Computed values

Q: What does r²SCAN give for an O atom (bonded to 2 Ga and 1 Zn at 1.84 to 2.06 Å) in amorphous InGaZnO4 of low density (5.24 g/cm³) (defect-free, quenched sample 8) (remark: such values missed their lab check; a learned potential made the glass)?
A: The ¹⁷O quadrupole coupling C_Q (eQV_zz/h) is 5.80 MHz and the EFG tensor asymmetry is 0.54.

Q: What does ωB97X-D3(BJ) give for gaseous Ge(NMe2)2 (name: bis(dimethylamido)germanium)?
A: The center-to-ligand Ge-N separation is 1.840 angstrom and the N-Ge-N bond angle is 102 degrees.

Task: estimate the scalar-relativistic r2SCAN result for a two-atom system of uncharged Mg and Ta in free space (lowest-lying electronic state obtained).
Answer: E(HOMO) at a distance of 2 Å -3.81 eV, E(HOMO) at a distance of 2.2 Å -3.79 eV, E(HOMO) at a distance of 2.4 Å -3.74 eV and E(HOMO) at a distance of 2.6 Å -3.64 eV

Task: estimate the ωB97X-D3(BJ) result for gaseous IrCl2Br (name: bromodichloroiridium).
Answer: Ir Hirshfeld charge 0.24 e, q_Hirshfeld per Cl atom -0.10 e, Br Hirshfeld charge -0.05 e, unpaired spin population on iridium from Hirshfeld analysis 1.36, Hirshfeld spin population per Cl atom 0.26 and unpaired spin population on bromine from Hirshfeld analysis 0.13

Q: What does GGA-PBEsol give for SnAuCu [I4/mmm, tetragonal] (remark: not checked against measurements)?
A: The aa component of the squared intraband plasma frequency, (ħω_p,aa)² is 61.8 eV² and the ħ²ω_p² (Drude, E ∥ c) is 32.4 eV².

Q: What does r²SCAN give for Zn on Si's site in 4H-SiC [P63mc] (4H polytype, hexagonal (h) Si site, neutral, 2 unpaired electrons) (remark: rough, as its electronic state depends on the k-points)?
A: The minimum principal value of the onsite force-constant tensor Φ_ii of the zinc atom is 8.1 eV/Å², the on-site IFC of Zn (intermediate axis) is 9.4 eV/Å² and the on-site force constant of Zn along the stiffest direction is 12.7 eV/Å².

Task: estimate the PBEsol on r2SCAN geometries result for Zn on Ru's site at the coherent twin boundary on (10-11) in Ru [P63/mmc] (remark: not checked against measurements).
Answer: E_seg at the tighter in-plane site of the fault, negative for binding -0.419 eV

Q: What does ωB97M-V//ωB97X-D3(BJ) give for gaseous RhCp(N2) (name: (cyclopentadienyl)(dinitrogen)rhodium) (remark: not checked against measurements; a ground state's spin is unsure)?
A: The vertical ionisation energy (VIE) is 6.68 eV, the adiabatic ionisation potential (AIP) is 6.42 eV, the vertical electron affinity is 0.79 eV and the EA (adiabatic) is 1.04 eV.

Task: estimate the r2SCAN+rVV10 result for atomic F adsorbed on hydroxylated α-Al2O3(0001), with 15.3 bridging OH per nm² (θ = 0.73 nm⁻²) (remark: at best metastable, as a reacted form is lower in r2SCAN+rVV10).
Answer: surface distortion energy 0.28 eV, interaction energy between the distorted adsorbate and distorted surface -1.66 eV, nonlocal correlation contribution to the adsorption energy (dispersion) -0.07 eV, ZPE change on adsorption 0.03 eV and largest harmonic wavenumber of the adsorbed species 276 cm-1

Q: What does PBEsol on HSE06 geometries give for the C interstitial (C_i) in AlN (aluminium nitride) (0 charge state, spin-1, near-Cs symmetry) (remark: the ground state is unsure)?
A: The net unpaired spin on all aluminum atoms combined is 0.35 electrons, the net unpaired spin on all carbon atoms combined is 0.76 electrons and the net unpaired spin on all nitrogen atoms combined is 0.90 electrons.

Q: What does r2SCAN-D4//ωB97X-D3(BJ) give for the loss of O⁻ from COBr on gas-phase electron attachment to leave neutral CBr (remark: not checked against measurements)?
A: The thermodynamic threshold energy at 0 K is 6.18 eV.

Experimentally, CoSi (P213) has a work function of 4.87 eV (polycrystal).
Task: estimate the rev-vdW-DF2 result for a (201)-oriented surface of CoSi (cobalt monosilicide) [P2_13, cubic] (outer planes as cut: Co/Co/Co/Co at depths of 0.0/0.2/0.6/0.7 Å) (remark: not checked against measurements).
Answer: work function Φ 4.63 eV

Task: estimate the DD-RSH-CAM result for Bi replacing Hf (BiHf) in m-hafnium(IV) oxide (remark: this method missed its lab check).
Answer: maximum stable charge state, q_max 1 e and lowest value of q among the stable charge states -1 e

Q: What does ωB97M-V//ωB97X-D3(BJ) give for gaseous MoF4(NH2)⁻ (anion of: amidotetrafluoromolybdenum)?
A: The ground-state spin multiplicity (2S + 1) is 3.

Q: What does ωB97M-V//r2SCAN+rVV10 give for the reaction Hf* + 4 F* + 2 NH3(g) → Hf vacancy + HfF4(NH3)2(g) at a top Hf atom (originally bonded to 6 F) on a-HfF4 (1.39 nm^2 surface supercell) (remark: not checked against measurements; one site of one small amorphous model)?
A: The overall reaction energy per atom removed is 1.03 eV.

Q: What does GGA-PBEsol give for N segregated at the Σ7 (321)[-111] symmetric tilt grain boundary in fcc Ir (Γ = 1/0.83 atoms/nm²) (remark: only its sign in r2SCAN was checked against measurements)?
A: The solute-induced change in the work of separation per solute atom in the Rice-Wang model, solute staying where cleavage leaves it (negative = embrittling) is -2.07 eV.

Q: What does ωB97X-D3(BJ) give for gaseous RuH(CH3)CpCl(CO) (remark: a species has a lower, rearranged form)?
A: The μ_tot is 5.90 D.

Task: estimate the HSE result for an O2_i molecule in a-In-Ga-Zn-O at an In:Ga:Zn atomic ratio of 10:1:1 (adjacent to a void, where the 0 charge state is a spin-triplet O2 molecule with one O coordinated to Zn at 2.32 Å and the other to no cation) (remark: a learned potential made the glass; not checked against measurements, and a related check on crystals missed; one site in one model).
Answer: effective U of the defect 0.36 eV

Q: What does r2SCAN-D4//ωB97X-D3(BJ) give for the gas-phase dissociative ionization e⁻ + SiH2Et → SiH2 + C2H5⁺ + 2 e⁻ (remark: not checked against measurements)?
A: The thermodynamic threshold energy at 0 K is 11.00 eV.

Task: estimate the r2SCAN+rVV10 result for the etch step (*O)3Si(CF3) + HCl(g) → (*O)2SiCl(CF3) + *OH (HCl breaking the Si-O back bond) on (101) surface of α-cristobalite SiO2 with a single-silanol density of 4.9 nm⁻² (supercell cross-section 1.63 nm²) (remark: not checked against measurements).
Answer: adsorption energy E_ads before reaction (negative = exothermic) -0.42 eV, relative energy of the product (separated reactants = 0) 0.26 eV and ΔE_rxn (separated reactants → product, best site found) 0.06 eV

Task: estimate the r²SCAN result for Na diffusion by exchange with a vacancy in TaSi2 (tantalum disilicide) [P6_222, hexagonal] (occupying the Si lattice site, associated with a missing Si atom) (remark: not checked against measurements).
Answer: impurity–vacancy binding energy (positive if attractive) 0.58 eV

Q: What does PBE0-D3(BJ) give for gaseous [ZnHEt]2?
A: The dipole moment of the molecule, μ is 0.04 D, the energy of the highest-lying occupied molecular orbital is -6.87 eV, the computed H-L gap is 5.37 eV, the ZPE is 373.8 kJ/mol, the standard absolute molar entropy, 298 K is 439 J/(mol K) and the harmonic frequency of the strongest IR band is 1096 cm-1.

Task: estimate the rev-vdW-DF2 result for the SiI adsorbate on the Si/Ti-terminated Ti5Si3(0001) facet (remark: the program warned about an electronic state).
Answer: net atoms-in-molecules (AIM) charge of the adsorbate -0.71 e, ΔΦ upon adsorption (1 adsorbate per 1.44 nm²) -0.01 eV and highest-frequency harmonic mode of the adsorbate 389 cm-1

Q: What does r2SCAN+rVV10 give for the band of the symmetric B-Cl stretch of Cl bonded to B (mixed with the motion of the slab's own bonds; Si-B stretch of B bonded to two Cl and Si; one mode per cell) at the reacting site after the step BCl3(g) → BCl2* + Cl* (at the two atoms of one dimer (bare Si and bare Si)) on H/Si(001)-(2×1) (fully covered apart from the reacting sites) (supercell cross-section 2.4 nm²) (remark: the product may have lower forms)?
A: The avg. bond length (stretching bonds) is 1.748 angstrom, the k_∥ (Cartesian, interatomic, along the bond) is 17.2 eV/Å² and the share of the assigned vibration in the band is 26 %.